Computed values

Calculations on holes in Lu2O7Zr2 (space group C2/m) with HSE06 with spin–orbit coupling yield a Seebeck coefficient at 300 K (doping 1e+18 per cm³) of 682 μV/K, a Seebeck coefficient at 300 K (doping 1e+19 per cm³) of 485 μV/K, a Seebeck coefficient at 300 K (doping 1e+20 per cm³) of 295 μV/K and a Seebeck coefficient at 300 K (doping 1e+21 per cm³) of 139 μV/K.
With r2SCAN with spin–orbit coupling, we obtain for holes in K2Mg5Sn3 (space group I4/mmm) (remark: The undoped crystal's own electrons and holes change the coefficient by 10 μV/K or more up to 10²¹ per cm³ at 300 K, up to 10²¹ at 600 K and up to 10²¹ at 900 K, and the second set's often at heavier doping and lower temperature too. Those values, of which some even have their sign reversed, hang on the overlap, and on giving electrons and holes the same relaxation time. r2SCAN can close a real gap. HSE06 gives these bands no gap) a Seebeck coefficient at 300 K (doping 1e+18 per cm³) of 0 μV/K.
With r2SCAN with spin–orbit coupling, we obtain for holes in AgBaBiTe3 (space group P2_1/m) (remark: The undoped crystal's own electrons and holes change the coefficient by 10 μV/K or more up to 10¹⁸ per cm³ at 300 K, up to 10¹⁹ at 600 K and up to 10²⁰ at 900 K, and the second set's often at heavier doping and lower temperature too. Those values, of which some even have their sign reversed, hang on the gap, and on giving electrons and holes the same relaxation time. r2SCAN usually makes a gap too narrow. HSE06 gives these bands a gap of 0.54 eV) a Seebeck coefficient at 300 K (doping 1e+21 per cm³) of 6 μV/K.
Calculations on electrons in Bi2CaO5 (space group Cmcm) with HSE06 with spin–orbit coupling yield a Seebeck coefficient at 300 K (doping 1e+18 per cm³) of -1 μV/K, a Seebeck coefficient at 300 K (doping 1e+19 per cm³) of -1 μV/K and a Seebeck coefficient at 300 K (doping 1e+20 per cm³) of -1 μV/K.
With HSE06 with spin–orbit coupling, we obtain for electrons in TlPO3 (space group P21/c) a Seebeck coefficient at 300 K (doping 1e+21 per cm³) of -22 μV/K.
With r2SCAN with spin–orbit coupling, we obtain for holes in ordered Ba0.5Sr1.5Si (space group Pmc2_1) (remark: The undoped crystal's own electrons and holes change the coefficient by 10 μV/K or more up to 10¹⁹ per cm³ at 600 K and up to 10²⁰ at 900 K, and the second set's often at heavier doping and lower temperature too. Those values, of which some even have their sign reversed, hang on the gap, and on giving electrons and holes the same relaxation time. r2SCAN usually makes a gap too narrow. HSE06 gives these bands a gap of 0.56 eV) a Seebeck coefficient at 300 K (doping 1e+21 per cm³) of 48 μV/K.
With r2SCAN with spin–orbit coupling, we obtain for electrons in BaMg2Pb2 (space group P4/nmm) (remark: The undoped crystal's own electrons and holes change the coefficient by 10 μV/K or more up to 10²⁰ per cm³ at 300 K, up to 10²¹ at 600 K and up to 10²¹ at 900 K, and the second set's often at heavier doping and lower temperature too. Those values hang on the overlap, and on giving electrons and holes the same relaxation time. r2SCAN can close a real gap. HSE06 gives these bands no gap) a Seebeck coefficient at 300 K (doping 1e+18 per cm³) of -18 μV/K, a Seebeck coefficient at 300 K (doping 1e+19 per cm³) of -18 μV/K, a Seebeck coefficient at 300 K (doping 1e+20 per cm³) of -14 μV/K and a Seebeck coefficient at 300 K (doping 1e+21 per cm³) of -2 μV/K.
With r2SCAN with spin–orbit coupling, we obtain for electrons in AuCuSe4 (space group P2_1/m) (remark: The undoped crystal's own electrons and holes change the coefficient by 10 μV/K or more up to 10¹⁸ per cm³ at 300 K, up to 10¹⁹ at 600 K and up to 10²⁰ at 900 K, and the second set's often at heavier doping and lower temperature too. Those values hang on the gap, and on giving electrons and holes the same relaxation time. r2SCAN usually makes a gap too narrow. HSE06 gives these bands a gap of 0.52 eV) a Seebeck coefficient at 300 K (doping 1e+21 per cm³) of -34 μV/K.
With r2SCAN with spin–orbit coupling, we obtain for electrons in monoclinic Bi2O11Te4 (remark: The electrons are so heavy that they may hop rather than move in bands, which the calculation assumes) a Seebeck coefficient at 300 K (doping 1e+18 per cm³) of -686 μV/K, a Seebeck coefficient at 300 K (doping 1e+19 per cm³) of -488 μV/K, a Seebeck coefficient at 300 K (doping 1e+20 per cm³) of -290 μV/K and a Seebeck coefficient at 300 K (doping 1e+21 per cm³) of -104 μV/K.
With r2SCAN with spin–orbit coupling, we obtain for electrons in AuInSe3Sn (space group Cmcm) (remark: The undoped crystal's own electrons and holes change the coefficient by 10 μV/K or more up to 10¹⁹ per cm³ at 600 K and up to 10¹⁹ at 900 K, and the second set's often at heavier doping and lower temperature too. Those values hang on the gap, and on giving electrons and holes the same relaxation time. r2SCAN usually makes a gap too narrow. HSE06 gives these bands a gap of 0.63 eV) a Seebeck coefficient at 300 K (doping 1e+21 per cm³) of -36 μV/K.
Calculations on holes in ordered Bi2Te2.5Se0.5 (space group C2/m) with r2SCAN with spin–orbit coupling (remark: The undoped crystal's own electrons and holes change the coefficient by 10 μV/K or more up to 10²¹ per cm³ at 300 K, up to 10²¹ at 600 K and up to 10²¹ at 900 K, and the second set's often at heavier doping and lower temperature too. Those values, of which some even have their sign reversed, hang on the overlap, and on giving electrons and holes the same relaxation time. r2SCAN can close a real gap. HSE06 gives these bands no gap) yield a Seebeck coefficient at 300 K (doping 1e+20 per cm³) of -9 μV/K.
Calculations on holes in CaAl12O19 (space group P63/mmc) with HSE06 with spin–orbit coupling yield a Seebeck coefficient at 300 K (doping 1e+18 per cm³) of 566 μV/K, a Seebeck coefficient at 300 K (doping 1e+19 per cm³) of 368 μV/K, a Seebeck coefficient at 300 K (doping 1e+20 per cm³) of 171 μV/K and a Seebeck coefficient at 300 K (doping 1e+21 per cm³) of 14 μV/K.
Calculations on electrons in BiTeSe3 (space group P21/m) with r2SCAN with spin–orbit coupling (remark: The undoped crystal's own electrons and holes change the coefficient by 10 μV/K or more up to 10²¹ per cm³ at 300 K, up to 10²¹ at 600 K and up to 10²¹ at 900 K, and the second set's often at heavier doping and lower temperature too. Those values hang on the overlap, and on giving electrons and holes the same relaxation time. r2SCAN can close a real gap. HSE06 gives these bands no gap) yield a Seebeck coefficient at 300 K (doping 1e+18 per cm³) of 0 μV/K, a Seebeck coefficient at 300 K (doping 1e+19 per cm³) of 0 μV/K, a Seebeck coefficient at 300 K (doping 1e+20 per cm³) of -1 μV/K and a Seebeck coefficient at 300 K (doping 1e+21 per cm³) of -3 μV/K.
Calculations on holes in Ca3OSi (space group Pnma) with HSE06 with spin–orbit coupling yield a Seebeck coefficient at 300 K (doping 1e+21 per cm³) of 24 μV/K.
Calculations on holes in Ca2O2S2Sn (space group C2/m) with HSE06 with spin–orbit coupling yield a Seebeck coefficient at 300 K (doping 1e+18 per cm³) of 652 μV/K, a Seebeck coefficient at 300 K (doping 1e+19 per cm³) of 454 μV/K, a Seebeck coefficient at 300 K (doping 1e+20 per cm³) of 258 μV/K and a Seebeck coefficient at 300 K (doping 1e+21 per cm³) of 91 μV/K.
Calculations on holes in CuGe4Hf2 (space group Cmcm) with r2SCAN with spin–orbit coupling (remark: The undoped crystal's own electrons and holes change the coefficient by 10 μV/K or more up to 10²¹ per cm³ at 300 K, up to 10²¹ at 600 K and up to 10²¹ at 900 K, and the second set's often at heavier doping and lower temperature too. Those values hang on the overlap, and on giving electrons and holes the same relaxation time) yield a Seebeck coefficient at 300 K (doping 1e+18 per cm³) of 6 μV/K, a Seebeck coefficient at 300 K (doping 1e+19 per cm³) of 6 μV/K, a Seebeck coefficient at 300 K (doping 1e+20 per cm³) of 6 μV/K and a Seebeck coefficient at 300 K (doping 1e+21 per cm³) of 2 μV/K.
With HSE06 with spin–orbit coupling, we obtain for holes in ordered ZnSe0.8S0.2 (space group P3m1) a Seebeck coefficient at 300 K (doping 1e+18 per cm³) of 380 μV/K, a Seebeck coefficient at 300 K (doping 1e+19 per cm³) of 191 μV/K, a Seebeck coefficient at 300 K (doping 1e+20 per cm³) of 97 μV/K and a Seebeck coefficient at 300 K (doping 1e+21 per cm³) of 38 μV/K.
Calculations on electrons in Na6Ge2S7 (space group C2/c) with HSE06 with spin–orbit coupling yield a Seebeck coefficient at 300 K (doping 1e+20 per cm³) of -56 μV/K and a Seebeck coefficient at 300 K (doping 1e+21 per cm³) of 15 μV/K.
With HSE06 with spin–orbit coupling, we obtain for holes in Co3O6Y (space group C2/m) a Seebeck coefficient at 300 K (doping 1e+18 per cm³) of 754 μV/K, a Seebeck coefficient at 300 K (doping 1e+19 per cm³) of 555 μV/K, a Seebeck coefficient at 300 K (doping 1e+20 per cm³) of 357 μV/K and a Seebeck coefficient at 300 K (doping 1e+21 per cm³) of 161 μV/K.
Calculations on electrons in Cu2Te3Ti (space group C2/m) with r2SCAN with spin–orbit coupling (remark: The undoped crystal's own electrons and holes change the coefficient by 10 μV/K or more up to 10²⁰ per cm³ at 300 K, up to 10²⁰ at 600 K and up to 10²¹ at 900 K, and the second set's often at heavier doping and lower temperature too. Those values, of which some even have their sign reversed, hang on the overlap, and on giving electrons and holes the same relaxation time. r2SCAN can close a real gap) yield a Seebeck coefficient at 300 K (doping 1e+19 per cm³) of -1 μV/K.
With HSE06 with spin–orbit coupling, we obtain for holes in ordered Na0.5Li1.5Si3 (space group Pnma) a Seebeck coefficient at 300 K (doping 1e+21 per cm³) of 19 μV/K.
With r2SCAN with spin–orbit coupling, we obtain for holes in AsBi3Se3 (space group P2_1/m) (remark: The undoped crystal's own electrons and holes change the coefficient by 10 μV/K or more up to 10¹⁹ per cm³ at 300 K, up to 10²⁰ at 600 K and up to 10²⁰ at 900 K, and the second set's often at heavier doping and lower temperature too. Those values, of which some even have their sign reversed, hang on the gap, and on giving electrons and holes the same relaxation time. r2SCAN usually makes a gap too narrow. HSE06 gives these bands a gap of 0.04 eV) a Seebeck coefficient at 300 K (doping 1e+21 per cm³) of 48 μV/K.
With HSE06 with spin–orbit coupling, we obtain for holes in O3PbRb2 (space group Cmc2_1) a Seebeck coefficient at 300 K (doping 1e+18 per cm³) of 710 μV/K, a Seebeck coefficient at 300 K (doping 1e+19 per cm³) of 512 μV/K, a Seebeck coefficient at 300 K (doping 1e+20 per cm³) of 311 μV/K and a Seebeck coefficient at 300 K (doping 1e+21 per cm³) of 96 μV/K.
With HSE06 with spin–orbit coupling, we obtain for holes in petedunnite (CaO6Si2Zn) (space group C2/c) a Seebeck coefficient at 300 K (doping 1e+18 per cm³) of 662 μV/K, a Seebeck coefficient at 300 K (doping 1e+19 per cm³) of 464 μV/K, a Seebeck coefficient at 300 K (doping 1e+20 per cm³) of 270 μV/K and a Seebeck coefficient at 300 K (doping 1e+21 per cm³) of 98 μV/K.
With r2SCAN with spin–orbit coupling, we obtain for holes in BaSr2Te3 (space group P-3m1) a Seebeck coefficient at 300 K (doping 1e+21 per cm³) of 25 μV/K.
Calculations on electrons in α-B3LaO6 with HSE06 with spin–orbit coupling yield a Seebeck coefficient at 300 K (doping 1e+18 per cm³) of -682 μV/K, a Seebeck coefficient at 300 K (doping 1e+19 per cm³) of -484 μV/K, a Seebeck coefficient at 300 K (doping 1e+20 per cm³) of -289 μV/K and a Seebeck coefficient at 300 K (doping 1e+21 per cm³) of -116 μV/K.
Calculations on electrons in Ge2IrY (space group Immm) with HSE06 with spin–orbit coupling yield a Seebeck coefficient at 300 K (doping 1e+21 per cm³) of -5 μV/K.
With r2SCAN with spin–orbit coupling, we obtain for holes in ordered CdTe0.8S0.2 (space group R3m) (remark: The undoped crystal's own electrons and holes change the coefficient by 10 μV/K or more up to 10¹⁸ per cm³ at 600 K and up to 10¹⁹ at 900 K, and the second set's often at heavier doping and lower temperature too. Those values hang on the gap, and on giving electrons and holes the same relaxation time. r2SCAN usually makes a gap too narrow. HSE06 gives these bands a gap of 0.84 eV) a Seebeck coefficient at 300 K (doping 1e+21 per cm³) of 30 μV/K.
With HSE06 with spin–orbit coupling, we obtain for electrons in BaGeZn (space group P6_3/mmc) a Seebeck coefficient at 300 K (doping 1e+20 per cm³) of -4 μV/K.
Calculations on holes in Nd2O4 (space group C2/m) with HSE06 yield a Seebeck coefficient at 300 K (doping 1e+18 per cm³) of 634 μV/K, a Seebeck coefficient at 300 K (doping 1e+19 per cm³) of 437 μV/K, a Seebeck coefficient at 300 K (doping 1e+20 per cm³) of 246 μV/K and a Seebeck coefficient at 300 K (doping 1e+21 per cm³) of 105 μV/K.
With r2SCAN with spin–orbit coupling, we obtain for holes in Ba3O9Pt2Zr (space group P6_3/mmc) a Seebeck coefficient at 300 K (doping 1e+21 per cm³) of 146 μV/K.
With HSE06 with spin–orbit coupling, we obtain for electrons in B2Ir2Zn (space group I4/mmm) a Seebeck coefficient at 300 K (doping 1e+18 per cm³) of 17 μV/K, a Seebeck coefficient at 300 K (doping 1e+19 per cm³) of 16 μV/K, a Seebeck coefficient at 300 K (doping 1e+20 per cm³) of 14 μV/K and a Seebeck coefficient at 300 K (doping 1e+21 per cm³) of -22 μV/K.